Computed values

Cs2FCl (R-3m); SevenNet-0 (machine-learned potential); energy of formation -2.30 eV per atom
ZnSiN2 (R3m); PBEsol; energy of formation -0.60 eV per atom
orthorhombic GaIn$_3$P$_3$Sb (Pmm2); r2SCAN; energy of formation -0.31 eV per atom
B5N4As (I-4); LDA; energy of formation -0.82 eV per atom